Simulation summary

- S2 Se4 Sn3 [Cm], 2D slab, 2L: DFT-LDA (remark: doubtful) electron affinity χ 5.73 eV
- YCl3 (yttrium chloride) [C2/m], 2D slab, 2L: DFT-LDA electron affinity χ 3.85 eV
- Ga1 N2 Sc1 [P3m1], (11-20) face, film 6.8 angstroms in thickness: vdW-DF-C09 electron affinity χ 2.39 eV
- lonsdaleite (C) [P63/mmc], (10-10) surface, 6.5 Å film, hydrogen-capped: PBE+D3(BJ) electron affinity χ 0.94 eV
- GdGaO3 (gadolinium orthogallate) [C2/m], (001) face, film 11.6 angstroms in thickness: DFT (PBEsol) electron affinity χ 4.78 eV
- Ag1 Bi1 P2 Se6, 2D slab: r2SCAN meta-GGA (remark: doubtful) electron affinity χ 4.18 eV
- Bi1 Sb1 Se2 Te1 [R3m], 2D slab, 2L: HSE06 hybrid DFT (remark: doubtful) electron affinity χ 4.76 eV
- Ge2 Sb1 Sc1 Se5, 2D slab: DFT (PBEsol) (remark: doubtful) electron affinity χ 5.47 eV
- In1 N5 Sc3 Y1 [Imm2], (010) face, film 4.6 angstroms in thickness: DFT (PBEsol) electron affinity χ 2.72 eV
- quartz (silica) [P3221], (0001) face, film 9.2 angstroms in thickness: PBE+D3(BJ) electron affinity χ 4.29 eV; vs experiment: SiO2 (amorphous): electron affinity = 0.9 eV (298 K)
- In1 N4 Sc3 [R-3m], (11-20) face, film 8.0 angstroms in thickness: DFT (PBEsol) electron affinity χ 3.26 eV
- SnSe2 (tin diselenide) [I-42d], (110) face, film 8.2 angstroms in thickness: DFT (PBEsol) electron affinity χ 4.81 eV; vs experiment: SnSe2 (P-3m1): electron affinity = 5.18 eV (n-type)